Relaxed structures from a DFT study of Ba on Al's site in Al7BN8 (Cm)

They can include metastable forms and reference structures, such as a clean host or a free molecule. Learned potentials proposed many of the starting structures, and made any amorphous part.

A periodic cell (Al104B15BaN120, charge +1, atomic moments summing to 1.4 μB), relaxed in r2SCAN with forces of up to 0.25 eV/Å left:
240
Lattice="9.7746 -9.1373 5.2844 -9.7746 -9.1373 -5.2844 4.8652 -9.1373 -10.5552" pbc="T T T"
Al 0.044 -22.854 -13.141
Al 0.083 -19.798 -13.126
N -1.846 -19.65 -13.07
Al -4.997 -16.738 -13.06
Al 0.078 -13.701 -13.131
Al 0.226 -16.773 -13.045
N -1.68 -16.923 -12.554
N 0.811 -21.332 -12.281
N -4.237 -15.246 -12.277
N 0.837 -15.206 -12.255
N 0.702 -18.32 -12.228
B -2.417 -18.323 -12.143
Al -2.409 -15.149 -12.124
N 2.967 -21.311 -10.668
N 2.976 -15.231 -10.664
N -1.923 -12.185 -10.682
N 2.99 -24.282 -10.581
Al 4.819 -24.328 -10.567
Al 4.858 -21.324 -10.552
N -1.906 -18.307 -10.593
Al -0.022 -12.189 -10.553
Al 0.108 -21.318 -10.53
Al 0.01 -18.292 -10.52
N 3.141 -18.277 -10.509
Al -4.915 -15.226 -10.537
Al 0.134 -15.222 -10.496
Al 4.872 -15.235 -10.544
N 3.13 -12.19 -10.527
N -1.745 -15.202 -10.441
N 4.846 -25.928 -9.616
N 5.494 -22.854 -9.639
Al 2.423 -22.842 -9.633
N 0.612 -19.785 -9.613
Al 2.49 -19.767 -9.629
N 5.491 -19.837 -9.627
N 0.612 -16.781 -9.623
Al 2.497 -16.787 -9.631
N -4.277 -16.725 -9.628
Al -2.399 -16.716 -9.592
N 5.487 -16.732 -9.627
N -4.282 -13.729 -9.631
Al -2.407 -13.707 -9.591
N 0.614 -13.673 -9.62
Al 2.496 -13.673 -9.632
N 5.484 -13.738 -9.628
N 0.574 -10.701 -9.627
Al 2.443 -10.717 -9.644
N 5.504 -10.618 -9.646
Al 4.926 -22.862 -7.856
Al 9.825 -19.819 -7.851
Al 9.813 -16.747 -7.863
Al 4.956 -13.692 -7.851
N -6.741 -10.833 -7.866
Al -4.824 -10.675 -7.865
Al 0.054 -10.656 -7.851
Al 4.956 -10.655 -7.866
N 3.022 -22.964 -7.808
N 7.932 -22.765 -7.814
N 7.905 -19.938 -7.788
Al 0.072 -19.812 -7.84
Al 4.947 -19.786 -7.849
N 3.035 -19.673 -7.79
N 3.039 -16.878 -7.792
Al 4.956 -16.765 -7.849
Al 0.074 -16.742 -7.841
N -1.844 -16.628 -7.773
N 7.903 -16.632 -7.798
N -1.845 -13.82 -7.773
N 7.907 -13.828 -7.797
Al -4.825 -13.693 -7.849
Al 0.073 -13.712 -7.843
N 3.038 -13.576 -7.791
N 3.033 -10.763 -7.809
N -1.853 -10.538 -7.801
N 2.914 -7.465 -7.693
N 0.654 -21.32 -6.981
Al 2.492 -21.327 -6.985
N 5.701 -21.331 -7.013
B 7.315 -21.284 -6.97
N 10.418 -21.327 -6.983
N 0.821 -18.274 -7.006
B 2.453 -18.275 -6.991
N 5.542 -18.28 -6.99
Al 7.382 -18.273 -6.967
N 10.549 -18.284 -7.032
N -4.066 -15.227 -7.011
B -2.433 -15.226 -6.976
N 0.661 -15.227 -6.987
Al 2.502 -15.231 -6.983
N 5.703 -15.229 -7.012
B 7.333 -15.233 -6.989
N 10.382 -15.234 -7.009
B -7.317 -12.211 -7.024
N -4.233 -12.179 -6.992
Al -2.393 -12.173 -6.97
N 0.826 -12.181 -7.007
B 2.451 -12.182 -6.998
N 5.54 -12.167 -7.001
Al 7.379 -12.181 -6.98
N 0.625 -9.154 -6.974
N -4.027 -9.135 -7.045
B -2.422 -9.139 -7.029
N 5.716 -9.111 -7.004
Al 2.451 -9.154 -6.949
N 12.641 -18.349 -5.454
N 2.982 -18.277 -5.4
N -1.906 -15.227 -5.393
N 7.873 -15.238 -5.398
N -6.787 -12.249 -5.41
N 2.984 -12.172 -5.41
N -6.49 -9.384 -5.42
N -1.923 -9.139 -5.384
N 2.963 -6.09 -5.371
N 3.132 -21.337 -5.267
Al 0.127 -18.273 -5.25
Al 4.882 -18.277 -5.275
N 8.032 -18.274 -5.251
Al 14.508 -18.336 -5.311
Al -0.007 -15.231 -5.273
N 3.143 -15.23 -5.26
Al 5.021 -15.231 -5.258
Al 9.789 -15.247 -5.266
Al -4.889 -12.186 -5.274
N -1.737 -12.185 -5.256
Al 0.132 -12.182 -5.253
Al 4.884 -12.18 -5.284
N 8.01 -12.18 -5.253
Al -4.687 -9.195 -5.289
Al -0.024 -9.139 -5.264
Al 5.003 -21.321 -5.25
Al 9.924 -18.267 -5.246
N 3.131 -9.138 -5.24
Al 5.005 -9.137 -5.236
Al 0.105 -6.097 -5.239
N 0.61 -19.823 -4.362
Al 2.488 -19.845 -4.394
N 5.501 -19.775 -4.359
Al 7.382 -19.755 -4.361
Al -2.392 -16.785 -4.362
N 5.505 -16.78 -4.364
Al 7.392 -16.785 -4.366
N 0.619 -16.725 -4.352
Al 2.499 -16.721 -4.375
N 10.435 -16.731 -4.35
Al 12.398 -16.72 -4.365
N -4.271 -13.684 -4.36
Al -2.394 -13.669 -4.371
N 0.619 -13.734 -4.356
Al 2.492 -13.727 -4.416
N 5.513 -13.677 -4.374
Al 7.397 -13.687 -4.372
Al -7.246 -10.695 -4.411
N 0.614 -10.636 -4.35
Al 2.493 -10.628 -4.36
Al -2.39 -7.594 -4.358
Al 2.48 -7.65 -4.351
Al 2.479 -4.536 -4.359
N 10.334 -13.722 -4.337
N -4.224 -10.712 -4.333
Al -2.361 -10.708 -4.347
N 5.494 -10.689 -4.348
Al 7.369 -10.732 -4.313
N -4.328 -7.587 -4.338
N 0.6 -7.643 -4.346
N 0.594 -4.546 -4.348
Ba -7.334 -7.554 -4.249
Al 0.069 -16.767 -2.577
Al 9.878 -16.768 -2.585
Al 4.976 -16.747 -2.588
N 3.056 -13.793 -2.582
Al 0.068 -13.692 -2.583
Al 4.991 -13.71 -2.603
Al 9.828 -13.687 -2.559
Al 0.09 -10.678 -2.571
Al 4.955 -10.645 -2.571
Al 0.068 -7.61 -2.57
Al 4.954 -7.624 -2.563
Al 0.079 -4.587 -2.566
N -1.847 -16.87 -2.523
N 7.953 -16.884 -2.527
N 3.048 -16.618 -2.524
N -1.843 -13.572 -2.532
N 7.92 -13.571 -2.514
N -1.817 -10.799 -2.509
N 7.927 -10.793 -2.493
N 3.041 -10.527 -2.521
N 3.037 -7.746 -2.512
N -1.86 -7.503 -2.512
N -1.835 -4.702 -2.503
N 3.032 -4.459 -2.521
Al 2.517 -18.336 -1.754
B 2.473 -15.164 -1.824
N 5.595 -15.23 -1.758
N 0.666 -18.276 -1.703
B 12.168 -15.26 -1.673
Al -2.43 -15.219 -1.746
N 0.832 -15.23 -1.714
Al 7.43 -15.238 -1.72
N 10.553 -15.216 -1.704
B -2.423 -12.191 -1.715
N 0.673 -12.194 -1.706
Al 2.509 -12.161 -1.713
N 5.708 -12.184 -1.735
B 7.346 -12.187 -1.708
Al -2.332 -9.171 -1.679
N 0.824 -9.141 -1.727
B 2.457 -9.129 -1.715
N 5.546 -9.138 -1.708
Al 7.387 -9.14 -1.682
B -2.404 -6.068 -1.688
N 0.657 -6.102 -1.707
Al 2.498 -6.101 -1.695
N 0.825 -3.052 -1.736
Al -2.377 -3.048 -1.697
N 3.145 -14.859 -0.41
N 7.868 -12.185 -0.113
N 2.985 -9.13 -0.117
Al 5.027 -15.183 -0.036
N 7.995 -15.236 0.036
Al 5.041 -12.169 0.024
Al 9.765 -12.184 0.013
N 3.16 -12.126 0.013
Al 0.145 -9.143 0.034
Al 4.887 -9.134 0.009
N 8.026 -9.138 0.037
N 3.14 -6.109 0.026
Al 5.016 -6.093 0.03
Al 0.144 -3.052 0.025
N 5.535 -13.712 0.936
Al 7.415 -13.727 0.934
Al 2.489 -13.554 0.921
Al 2.501 -10.658 0.92
N 5.504 -10.631 0.928
Al 7.386 -10.629 0.919
Al 2.499 -7.585 0.919
N 5.503 -7.641 0.921
Al 2.499 -4.626 0.916
Al 9.85 -10.657 2.699
N 7.929 -10.554 2.75
B 7.302 -9.175 3.566

A periodic cell (Al104B15BaN120, charge +3, atomic moments summing to 1.4 μB), relaxed in r2SCAN with forces of up to 0.28 eV/Å left:
240
Lattice="9.7746 -9.1373 5.2844 -9.7746 -9.1373 -5.2844 4.8652 -9.1373 -10.5552" pbc="T T T"
Al -4.89 -18.254 -15.798
Ba -1.967 -16.625 -14.095
Al -5.051 -16.638 -13.163
N -1.72 -19.802 -12.986
N -3.29 -18.012 -12.434
N 0.836 -21.364 -12.287
N 0.686 -18.245 -12.292
N -4.283 -15.191 -12.284
N 0.903 -15.073 -12.236
B -2.208 -18.833 -11.964
Al -2.649 -14.523 -11.95
N 2.98 -21.339 -10.69
N 2.969 -15.132 -10.674
N -1.928 -12.236 -10.705
N 3.113 -24.345 -10.558
N -1.787 -18.422 -10.596
N -1.774 -15.242 -10.556
Al -0.019 -12.182 -10.567
Al 0.126 -21.346 -10.539
Al 0.103 -18.302 -10.542
N 3.132 -18.28 -10.538
Al -4.973 -15.262 -10.542
Al 0.102 -15.223 -10.521
N 3.129 -12.157 -10.519
Al 2.458 -22.877 -9.669
N -4.293 -16.77 -9.667
Al -2.415 -16.772 -9.675
N 0.615 -16.765 -9.658
Al 2.499 -16.771 -9.66
N 5.467 -16.72 -9.652
N -4.261 -13.769 -9.659
N 0.586 -10.696 -9.661
Al 2.45 -10.668 -9.663
N 5.314 -25.9 -9.571
N 5.488 -22.807 -9.642
N 0.641 -19.808 -9.633
Al 2.513 -19.798 -9.641
N 5.484 -19.824 -9.646
N 0.588 -13.677 -9.628
N 5.488 -13.731 -9.637
Al 2.476 -13.605 -9.579
N 5.51 -10.641 -9.588
Al -2.384 -13.742 -9.527
Al 4.854 -22.82 -7.911
N 7.956 -22.623 -7.876
Al 0.073 -19.824 -7.856
Al 4.939 -19.786 -7.874
Al 9.841 -19.775 -7.863
Al 0.072 -16.761 -7.865
Al 4.945 -16.771 -7.87
Al 9.831 -16.743 -7.867
Al -4.84 -13.726 -7.862
Al 4.955 -13.721 -7.858
Al 4.798 -10.784 -7.893
Al -4.824 -10.716 -7.872
Al 0.064 -10.676 -7.883
N 2.986 -22.954 -7.826
N 7.909 -19.899 -7.798
N 3.031 -19.69 -7.811
N 3.035 -16.874 -7.832
N -1.848 -16.659 -7.843
N 7.911 -16.635 -7.813
N -1.837 -13.865 -7.764
N 7.923 -13.884 -7.81
Al 0.072 -13.739 -7.839
N 3.034 -13.582 -7.778
N -6.738 -10.895 -7.816
N 2.944 -10.813 -7.812
N -1.843 -10.597 -7.848
N 2.879 -7.432 -7.79
N 0.64 -21.327 -6.985
Al 2.472 -21.328 -6.985
N 5.71 -21.336 -7.028
N 10.43 -21.284 -6.993
B 7.334 -21.192 -7.04
N 0.818 -18.29 -7.028
B 2.449 -18.321 -7.02
N 5.537 -18.287 -7.021
Al 7.369 -18.255 -6.986
N 10.596 -18.262 -7.026
N -4.066 -15.252 -7.031
B -2.438 -15.255 -6.987
N 0.661 -15.255 -6.998
B 7.339 -15.258 -7.013
Al 2.502 -15.248 -6.988
N 5.702 -15.244 -7.027
N 10.426 -15.245 -7.002
Al 7.387 -12.316 -6.952
B -7.311 -12.217 -7.022
N -4.232 -12.223 -7.009
Al -2.395 -12.207 -6.983
N 0.802 -12.206 -7.017
B 2.411 -12.191 -6.992
N 5.548 -12.188 -6.997
N -4.001 -9.212 -7.039
B -2.404 -9.242 -7.043
N 0.633 -9.157 -7.035
Al 2.453 -9.135 -6.991
N 5.145 -9.137 -6.989
N 2.985 -18.329 -5.472
N -1.867 -9.24 -5.52
N 12.739 -18.284 -5.406
N -1.905 -15.264 -5.42
N 7.867 -15.246 -5.421
N -6.779 -12.226 -5.386
N 2.964 -12.188 -5.408
N 2.927 -6.109 -5.377
N 3.128 -21.354 -5.267
Al 4.996 -21.341 -5.259
Al 0.128 -18.287 -5.26
Al 4.884 -18.301 -5.306
N 8.025 -18.312 -5.279
Al 9.898 -18.279 -5.274
Al -0.008 -15.257 -5.284
N 3.142 -15.255 -5.256
Al 5.024 -15.257 -5.268
Al 9.764 -15.239 -5.291
Al -4.879 -12.203 -5.283
N -1.751 -12.235 -5.275
Al 0.108 -12.218 -5.273
Al 4.864 -12.201 -5.281
N -6.531 -9.262 -5.26
Al -4.699 -9.182 -5.285
Al 0.017 -9.179 -5.32
Al 0.119 -6.082 -5.27
N 8.014 -12.229 -5.235
N 3.003 -9.149 -5.231
Al 4.825 -9.178 -5.134
Al -2.279 -7.687 -4.604
Al 2.5 -16.796 -4.471
Al 2.497 -19.856 -4.374
N 0.619 -19.826 -4.354
N 5.487 -19.799 -4.372
Al 7.367 -19.784 -4.382
Al -2.382 -16.797 -4.363
N 5.553 -16.811 -4.423
Al 7.42 -16.806 -4.403
N 0.636 -16.741 -4.354
N 10.372 -16.735 -4.38
Al 12.259 -16.709 -4.401
N 0.605 -13.756 -4.374
Al 2.474 -13.754 -4.401
N -4.271 -13.705 -4.371
Al -2.396 -13.713 -4.383
N 5.486 -13.696 -4.374
Al 7.373 -13.722 -4.361
N 10.362 -13.747 -4.354
Al -7.248 -10.675 -4.369
N -4.208 -10.715 -4.359
Al -2.342 -10.743 -4.391
N 0.574 -10.671 -4.368
Al 2.437 -10.66 -4.364
N 5.498 -10.7 -4.356
N 0.552 -7.652 -4.39
N -4.195 -7.561 -4.414
Al 2.414 -7.646 -4.351
Al 2.459 -4.548 -4.364
Al 7.377 -10.797 -4.274
N 0.575 -4.544 -4.344
N 3.249 -17.139 -2.789
N -1.887 -7.873 -2.768
N 7.931 -16.888 -2.556
Al 0.137 -16.758 -2.562
Al 5.102 -16.843 -2.639
Al 9.84 -16.771 -2.604
N 3.018 -13.755 -2.556
Al -4.795 -13.744 -2.595
Al 0.053 -13.679 -2.608
Al 4.958 -13.724 -2.601
Al 9.824 -13.688 -2.582
Al -4.674 -10.691 -2.585
Al 0.081 -10.699 -2.591
Al 4.953 -10.661 -2.567
Al -0.004 -7.661 -2.623
Al 4.949 -7.64 -2.577
Al -3.751 -7.534 -2.602
Al 0.093 -4.573 -2.561
N -1.797 -16.873 -2.525
N -1.84 -13.621 -2.541
N 7.912 -13.581 -2.522
N -1.827 -10.924 -2.531
N 7.928 -10.816 -2.483
N 3.04 -10.504 -2.548
N 3.024 -7.754 -2.533
N -1.844 -4.629 -2.455
N 3.017 -4.486 -2.527
N 5.548 -15.267 -1.796
N 0.809 -9.15 -1.759
N 0.699 -18.271 -1.679
B 12.118 -15.256 -1.749
Al -2.377 -15.247 -1.72
N 0.888 -15.157 -1.726
Al 7.399 -15.237 -1.749
N 10.548 -15.216 -1.736
B -2.399 -12.254 -1.738
N 0.677 -12.191 -1.723
N 5.705 -12.201 -1.742
B 7.342 -12.201 -1.709
Al 2.507 -12.093 -1.713
Al -2.298 -9.349 -1.703
B 2.45 -9.117 -1.743
N 5.545 -9.149 -1.72
Al 7.388 -9.148 -1.7
N 0.603 -6.138 -1.748
Al 2.465 -6.126 -1.715
N 0.827 -3.05 -1.725
Al -2.37 -2.933 -1.684
Al 2.534 -18.419 -1.637
B 2.36 -14.731 -1.547
B -2.482 -5.597 -1.467
N 3.039 -14.959 -0.276
Al 4.923 -15.182 -0.088
N 7.862 -12.191 -0.103
N 2.978 -9.115 -0.134
Al 0.13 -15.246 0.04
N 8.024 -15.219 -0.009
Al -0.002 -12.184 -0.017
Al 5.031 -12.163 0.014
Al 9.758 -12.178 0.013
N 3.157 -12.094 0.001
Al 0.151 -9.137 0.008
Al 4.883 -9.132 -0.002
N 8.031 -9.141 0.018
Al 0.02 -6.077 -0.009
N 3.125 -6.108 0
Al 5.007 -6.108 0.013
Al 0.151 -3.038 0.029
N 5.525 -13.725 0.909
Al 7.397 -13.742 0.912
Al 2.487 -13.56 0.864
Al 2.496 -10.642 0.901
N 5.51 -10.626 0.921
Al 7.391 -10.622 0.912
Al 2.491 -7.58 0.903
N 5.509 -7.646 0.916
Al 2.508 -4.625 0.904
Al 4.985 -13.624 2.662
Al 9.873 -10.632 2.712
N 7.956 -10.5 2.75
B 7.371 -9.121 3.558

A periodic cell (Al104B15BaN120, atomic moments summing to 0.7 μB), relaxed in r2SCAN with forces of up to 0.11 eV/Å left:
240
Lattice="9.7746 -9.1373 5.2844 -9.7746 -9.1373 -5.2844 4.8652 -9.1373 -10.5552" pbc="T T T"
N -1.708 -20.074 -13.345
Al 0.047 -22.871 -13.136
Al -4.981 -16.679 -13.066
Al 0.069 -13.696 -13.131
Al 0.085 -16.778 -13.045
N -1.763 -16.817 -12.619
N 0.844 -21.363 -12.277
N 0.632 -18.346 -12.276
N -4.248 -15.202 -12.26
N 0.814 -15.222 -12.271
Al -2.406 -15.127 -12.146
B -2.527 -17.845 -11.902
N 2.965 -21.308 -10.669
N 2.969 -15.225 -10.673
N -1.913 -12.168 -10.668
N 3.016 -24.278 -10.574
Al -0.035 -18.275 -10.556
Al 4.854 -24.307 -10.517
Al 0.095 -21.317 -10.544
Al 4.855 -21.305 -10.541
N 3.111 -18.269 -10.537
N -1.961 -18.247 -10.541
Al -4.916 -15.207 -10.531
Al 0.102 -15.214 -10.51
Al 4.866 -15.231 -10.548
Al -0.014 -12.182 -10.548
N 3.137 -12.19 -10.525
N -1.771 -15.162 -10.428
Al 2.462 -19.76 -9.655
N 5.543 -10.611 -9.664
N 4.871 -25.921 -9.611
Al 2.425 -22.84 -9.637
N 5.475 -22.811 -9.614
N 0.575 -19.769 -9.637
N 5.483 -19.812 -9.631
N 0.589 -16.776 -9.64
Al 2.476 -16.78 -9.648
N -4.29 -16.704 -9.607
N 5.482 -16.727 -9.634
N -4.28 -13.714 -9.627
Al -2.405 -13.682 -9.582
N 0.617 -13.673 -9.623
Al 2.493 -13.677 -9.632
N 5.499 -13.733 -9.631
N 0.607 -10.697 -9.624
Al 2.47 -10.714 -9.632
Al -2.408 -16.647 -9.536
Al 0.048 -19.812 -7.856
Al 4.936 -19.782 -7.857
Al 4.951 -16.764 -7.854
Al 9.82 -16.756 -7.859
Al -4.824 -13.71 -7.855
Al 4.963 -13.688 -7.851
N -6.728 -10.993 -7.895
Al -4.807 -10.699 -7.881
Al 0.08 -10.656 -7.854
Al 5.041 -10.625 -7.852
N 3.008 -22.973 -7.807
Al 4.919 -22.833 -7.842
N 7.924 -22.702 -7.777
N 7.913 -19.927 -7.782
Al 9.829 -19.816 -7.848
N 3.019 -19.689 -7.828
N 3.031 -16.874 -7.816
Al 0.08 -16.739 -7.847
N 7.911 -16.663 -7.802
N 7.905 -13.934 -7.784
N -1.832 -13.817 -7.762
Al 0.083 -13.712 -7.845
N 3.048 -13.573 -7.789
N 3.091 -10.74 -7.807
N -1.817 -10.549 -7.805
N -1.839 -16.615 -7.741
N 2.927 -7.456 -7.701
B -7.289 -12.303 -7.076
N -3.955 -9.175 -7.078
B -2.392 -9.156 -7.053
N 0.637 -21.319 -6.993
Al 2.476 -21.33 -7.006
N 5.7 -21.312 -7.01
B 7.332 -21.293 -6.981
N 10.425 -21.323 -6.979
N 0.806 -18.281 -7.021
B 2.454 -18.299 -7.014
N 5.542 -18.28 -7.001
Al 7.383 -18.282 -6.962
N 10.578 -18.283 -7.032
N -4.056 -15.231 -7.003
B -2.419 -15.226 -6.959
N 0.67 -15.226 -6.985
Al 2.513 -15.234 -6.977
N 5.699 -15.231 -7.017
B 7.35 -15.245 -7.009
N 10.407 -15.249 -7.007
Al 7.404 -12.26 -7.017
N -4.211 -12.2 -7.006
Al -2.373 -12.177 -6.968
N 0.853 -12.178 -7.013
B 2.473 -12.189 -6.987
N 5.555 -12.166 -6.995
N 0.642 -9.151 -6.976
Al 2.471 -9.141 -6.958
N 5.745 -9.021 -6.953
N -6.359 -9.685 -5.591
N 2.98 -18.315 -5.495
N -6.761 -12.356 -5.523
N 12.657 -18.343 -5.445
N -1.89 -15.231 -5.381
N 7.89 -15.232 -5.396
N 2.983 -12.181 -5.402
N -1.915 -9.131 -5.377
N 2.962 -6.094 -5.381
N 3.13 -21.355 -5.294
Al 5.005 -21.317 -5.257
Al 0.132 -18.272 -5.254
Al 4.884 -18.271 -5.285
N 8.06 -18.279 -5.253
Al 14.503 -18.337 -5.314
Al 0.009 -15.234 -5.268
Al 5.031 -15.242 -5.258
Al 9.798 -15.244 -5.268
Al -4.858 -12.214 -5.288
N -1.703 -12.202 -5.261
Al 0.159 -12.188 -5.261
Al 4.883 -12.185 -5.283
N 7.995 -12.178 -5.265
Al -4.539 -9.244 -5.324
Al -0.018 -9.13 -5.267
Al 0.084 -6.098 -5.251
Al 9.948 -18.267 -5.246
N 3.148 -15.248 -5.247
N 3.121 -9.133 -5.238
Al 4.981 -9.121 -5.2
Al -7.232 -10.904 -4.462
Al 2.5 -19.859 -4.435
N 0.62 -19.822 -4.363
N 5.503 -19.77 -4.369
Al 7.391 -19.75 -4.361
Al 2.53 -16.796 -4.414
N 5.565 -16.783 -4.406
Al 7.424 -16.782 -4.381
N 0.64 -16.728 -4.351
N 10.453 -16.728 -4.351
Al 12.409 -16.709 -4.359
N -4.263 -13.703 -4.355
Al -2.383 -13.674 -4.368
N 0.626 -13.735 -4.352
Al 2.495 -13.748 -4.388
N 5.49 -13.681 -4.359
Al 7.385 -13.686 -4.371
N -4.133 -10.754 -4.378
Al -2.3 -10.722 -4.351
N 0.612 -10.634 -4.351
Al 2.493 -10.628 -4.36
Ba -7.325 -7.919 -4.398
N -4.393 -7.62 -4.36
Al -2.437 -7.585 -4.355
Al 2.473 -7.641 -4.354
Al 2.471 -4.552 -4.383
N 0.586 -4.549 -4.36
Al -2.365 -16.788 -4.346
N 10.334 -13.716 -4.339
N 5.471 -10.687 -4.348
Al 7.346 -10.72 -4.333
N 0.595 -7.636 -4.348
N 3.193 -17.067 -2.746
Al 4.994 -16.831 -2.64
Al 9.885 -16.765 -2.587
Al 0.155 -16.742 -2.56
Al 0.055 -13.653 -2.59
Al 4.961 -13.731 -2.581
Al 9.809 -13.692 -2.564
Al -4.765 -10.742 -2.638
Al 0.084 -10.66 -2.566
Al 4.956 -10.651 -2.564
Al 0.045 -7.609 -2.575
Al 0.059 -4.596 -2.58
N 3.032 -4.53 -2.563
N -1.79 -16.867 -2.509
N 7.967 -16.886 -2.531
N 3.01 -13.743 -2.542
N -1.835 -13.575 -2.533
N 7.897 -13.585 -2.51
N -1.813 -10.792 -2.507
N 7.902 -10.799 -2.502
N 3.042 -10.504 -2.523
N 3.033 -7.758 -2.515
Al 4.946 -7.623 -2.547
N -1.881 -7.5 -2.522
N -1.853 -4.705 -2.516
Al 2.53 -18.485 -1.893
N 5.532 -15.278 -1.759
N 0.701 -18.289 -1.685
Al 7.379 -15.257 -1.719
Al -2.405 -15.223 -1.737
N 10.551 -15.214 -1.709
B 12.172 -15.244 -1.686
N 0.855 -15.145 -1.678
B -2.426 -12.208 -1.703
N 0.667 -12.168 -1.7
N 5.69 -12.196 -1.725
B 7.327 -12.198 -1.707
Al 2.502 -12.092 -1.682
Al -2.391 -9.166 -1.704
N 0.822 -9.128 -1.731
B 2.46 -9.117 -1.721
N 5.548 -9.141 -1.705
Al 7.388 -9.142 -1.677
B -2.434 -6.078 -1.704
N 0.647 -6.105 -1.713
Al 2.489 -6.128 -1.702
Al -2.374 -3.051 -1.698
N 0.814 -3.075 -1.75
B 2.36 -14.737 -1.544
N 3.036 -14.907 -0.262
N 7.859 -12.19 -0.113
N 2.991 -9.128 -0.119
Al 4.882 -15.187 -0.046
N 7.976 -15.243 0.03
Al 5.009 -12.178 0.036
Al 9.757 -12.183 0.007
N 3.136 -12.107 0.041
Al 0.122 -9.131 0.024
Al 4.892 -9.14 0.015
N 8.033 -9.144 0.042
N 3.15 -6.141 0.014
Al 5.026 -6.11 0.034
Al 0.141 -3.06 0.013
N 5.505 -13.732 0.93
Al 7.378 -13.738 0.921
Al 2.492 -13.581 0.946
Al 2.494 -10.647 0.934
N 5.509 -10.639 0.931
Al 7.385 -10.635 0.92
N 5.527 -7.651 0.929
Al 2.496 -7.603 0.92
Al 2.516 -4.672 0.918
Al 9.851 -10.668 2.697
N 7.941 -10.553 2.754
B 7.328 -9.169 3.567
